Simulation summary

DFT (r2SCAN) predicts that Cd₂HgZnSe₄ in Pm has an average Se-site bond length (4 nearest neighbors) of 2.616 Å.
DFT (r2SCAN) predicts that Cu₄ZrSnSe₆ in Cm has an average Se-site bond length (4 nearest neighbors) of 2.477 Å.